Computed values

With LC-ωPBE-D3(BJ)/SMD//B3LYP-D4, we obtain for the aqueous cleavage of the Si-Si bond of SiH2(SiH3)-SiH3 (a cluster model of silicon) by OH⁻ (1 further explicit water, etchant at 1 mol/L, associative path) (remark: this method missed its lab check; the vibrations don't confirm a saddle; with so few waters the separated reactants lie too high, so the etchant seems too reactive) a Gibbs free energy of the first transition state (Si-O bond formation) relative to the separated reactants at 25 °C of 38.7 kJ/mol.
Calculations on an O atom (bonded to 2 Si at 1.56 to 1.66 Å with an angle of 168°; 2.4 Å from the defect's centre; 3.2 Å into the amorphous SiO2 from the interface at the Ga face (0001) of GaN) at an O vacancy (charge +2; 2.5 Å into the amorphous SiO2 from the interface at the Ga face (0001) of GaN) in a stack of SiO2/GaN stack with interfaces on the polar GaN faces with r2SCAN ΔSCF on HSE06 geometries (remark: atoms' shifts narrowly missed their lab check; one small model of the interface; a bond of the stack has broken; this charge may be bound only by the small cell) yield a ΔE_B(O 1s) relative to the same atom in the defect-free system of 2.30 eV.